First-principles data

Ca6Na2O7 (P-3m1)
functional: r2SCAN meta-GGA
density: 3.00 g/cm³
energy above competing phases: 45 meV/atom
cohesive energy: 5.10 eV/atom

KTi2F7 (I4/mmm)
functional: r2SCAN+U
density: 3.49 g/cm³
energy above competing phases: 54 meV/atom

Fe4MoSi3 (Im-3m)
functional: DFT (PBE)
density: 7.33 g/cm³
energy above competing phases: 118 meV/atom
cohesive energy: 5.25 eV/atom
states at Fermi level: 0.60 per eV per atom

MgB12S6 (R-3m), no spin
functional: DFT (PBE)
bulk modulus: 120 GPa

MnBO4 (I-4)
functional: DFT (PBE)
magnetic moment: 0.3 μB per atom

HgTl3Cl5 (Fm-3m)
functional: r2SCAN+rVV10
formation energy: -1.0 eV per atom

K3Ru4P5 (P21/m)
functional: r2SCAN+rVV10
formation energy: -0.6 eV per atom

Fe2Nd5O12 (C2)
functional: r2SCAN+U
density: 6.33 g/cm³
energy above competing phases: 61 meV/atom